{"compound": "self-trapped holes (a peroxide at charge +2) in amorphous Ga-Zn oxide (Ga:Zn = 5:1)", "method": "HSE06 (relaxed in HSE06)", "remark": "a learned potential made the glass; not checked against measurements, and a related check on crystals missed", "standard deviation over sites at the top of the valence band of the transition level (+2/0) [eV]": 0.12, "standard deviation over sites at the top of the valence band of the transition level (+2/+1) [eV]": 0.28, "standard deviation over sites at the top of the valence band of the transition level (+1/0) [eV]": 0.29, "standard deviation over sites at the top of the valence band of the transition level above valence band (+2/0) [eV]": 0.13, "standard deviation over sites at the top of the valence band of the transition level above valence band (+2/+1) [eV]": 0.35, "standard deviation over sites at the top of the valence band of the transition level above valence band (+1/0) [eV]": 0.22}